At the r²SCAN+rVV10 level, ZnSiAsP (Cc) shows an elastic shear modulus of 54 GPa and a tensile modulus of 134 GPa.
At the DFT (r2SCAN) level, Hf3Cu4 (I4/mmm) shows an elastic shear modulus of 60 GPa and a tensile modulus of 157 GPa.
According to DFT (r2SCAN), Mn3CoSi (P213) has an elastic shear modulus of 87 GPa and a tensile modulus of 214 GPa.
At the r²SCAN+rVV10 level, BaMnGeS4 (Fdd2) shows an elastic shear modulus of 17 GPa and a tensile modulus of 46 GPa.
According to DFT (PBEsol), Ti3Ir3Al2 (P4/mmm) has an elastic shear modulus of 97 GPa and a tensile modulus of 250 GPa.
According to DFT (r2SCAN), AgRhS2 (P2_1/m) has an elastic shear modulus of 25 GPa and a tensile modulus of 70 GPa.
According to DFT (r2SCAN), Na2Pb2Ge2O7 (P-3) has an elastic shear modulus of 27 GPa and a tensile modulus of 69 GPa.
At the DFT (r2SCAN) level, Rb2Sr3I8 (C2/m) shows an elastic shear modulus of 3 GPa and a tensile modulus of 9 GPa.